Simulation summary

| Formula | System | Theory | Remark | Result |
|---|---|---|---|---|
| amorphous indium gallium oxide with an atomic In:Ga ratio of 1:1 | In atom (bonded to 5 O at 2.03 to 2.29 Å), melt-quench model no. 5, without defects | HSE06 on r²SCAN geometries | such values missed their lab check, which had only other elements; a learned potential made the glass | indium-115 quadrupolar coupling C_Q 218 MHz |
| a-In–Ga–Zn–O with cation ratio In:Ga:Zn = 10:1:1 | In atom (bonded to 6 O; 3.74 Å from the defect) at an O vacancy holding one H (charge -1; as H on metal; the missing O was bonded to 4 In; nearest metals In at 1.7 Å, In at 1.9 Å, In at 2.6 Å, In at 2.6 Å and In at 4.0 Å) | r²SCAN | such values missed their lab check, which had only other elements; a learned potential made the glass; it may ionize in a larger cell; metals trap two of the electrons, and in HSE06 such forms are almost never as stable as charge +1 | indium-115 quadrupolar coupling C_Q 162 MHz; η (EFG) 0.79 |
| a-In–Ga–Zn–O with cation ratio In:Ga:Zn = 5:1:3 | In atom (bonded to 5 O; to 6 O without the defect; 3.12 Å from the defect) at interstitial H (charge -1; as a hydroxyl; nearest metals In at 2.5 Å, In at 2.6 Å, In at 2.6 Å, Ga at 2.7 Å and Zn at 3.0 Å) | LAK on r²SCAN geometries | such values missed their lab check, which had only other elements; a learned potential made the glass; it may ionize in a larger cell; metals trap two of the electrons, and in HSE06 such forms are almost never as stable as charge +1; the sign means little, as η is near 1 | indium-115 quadrupolar coupling C_Q -194 MHz |
| amorphous indium zinc oxide with an atomic In:Zn ratio of 2:1 | In atom (bonded to 5 O; 3.07 Å from the defect) at interstitial H (charge -1; as H on metal; nearest metals Zn at 1.6 Å, Zn at 1.8 Å, Zn at 2.9 Å, In at 2.9 Å and In at 3.1 Å) | LAK on r²SCAN geometries | such values missed their lab check, which had only other elements; a learned potential made the glass; usually not the lowest form at this charge | indium-115 quadrupolar coupling C_Q -237 MHz |